Simulation summary

formula	space group	method	result
PbCeCuSe4	P21/m	r²SCAN	number of 6s electrons per lead atom in filled states 1.9; centroid of the occupied Pb 6s PDOS (EF = 0) -7.61 eV; number of 6p electrons per lead atom in filled states 1.5; number of 5d electrons per cerium atom in filled states 2.0; number of 4f electrons per cerium atom in filled states 1.1; centroid of the occupied Ce 4f PDOS (EF = 0) -0.64 eV
K4GeO4	P-1	r²SCAN	number of 3p electrons per potassium atom in filled states 6.0; occupied K 3p band center relative to the valence band maximum -12.32 eV; number of 4s electrons per germanium atom in filled states 0.6; occupied Ge 4s band center relative to the valence band maximum -5.56 eV; number of 4p electrons per germanium atom in filled states 1.0; occupied Ge 4p band center relative to the valence band maximum -2.69 eV
CsLiHgS2	Cmme	r2SCAN+rVV10	number of 5p electrons per cesium atom in filled states 6.0; occupied Cs 5p band center relative to the valence band maximum -7.74 eV; number of 5d electrons per mercury atom in filled states 9.9; occupied Hg 5d band center relative to the valence band maximum -6.59 eV; number of 3p electrons per sulfur atom in filled states 5.1; occupied S 3p band center relative to the valence band maximum -1.22 eV
Fe6RhPd12	R-3	r²SCAN	number of 3d electrons per iron atom in filled states 6.5; centroid of the occupied Fe 3d PDOS (EF = 0) -3.53 eV; number of 4d electrons per rhodium atom in filled states 8.3; centroid of the occupied Rh 4d PDOS (EF = 0) -2.30 eV; number of 4d electrons per palladium atom in filled states 9.3; centroid of the occupied Pd 4d PDOS (EF = 0) -3.19 eV
CsK2BO3	Pmmn	r²SCAN	number of 5p electrons per cesium atom in filled states 5.9; occupied Cs 5p band center relative to the valence band maximum -8.33 eV; number of 3p electrons per potassium atom in filled states 5.9; occupied K 3p band center relative to the valence band maximum -13.04 eV; number of 2p electrons per boron atom in filled states 1.1; occupied B 2p band center relative to the valence band maximum -3.71 eV
Sc4MgZnGa2	R-3m	r²SCAN	number of 4p electrons per gallium atom in filled states 3.0; centroid of the occupied Ga 4p PDOS (EF = 0) -2.28 eV
C5H9NO3S	P-1	r2SCAN+rVV10	number of 2p electrons per carbon atom in filled states 2.7; occupied C 2p band center relative to the valence band maximum -5.22 eV; number of 1s electrons per hydrogen atom in filled states 0.6; occupied H 1s band center relative to the valence band maximum -5.38 eV; number of 2p electrons per oxygen atom in filled states 4.4; occupied O 2p band center relative to the valence band maximum -4.51 eV
Nb5In2	C2/m	r²SCAN	number of 4d electrons per niobium atom in filled states 4.2; centroid of the occupied Nb 4d PDOS (EF = 0) -1.76 eV; number of 5s electrons per indium atom in filled states 1.0; centroid of the occupied In 5s PDOS (EF = 0) -6.34 eV; number of 5p electrons per indium atom in filled states 2.3; centroid of the occupied In 5p PDOS (EF = 0) -2.59 eV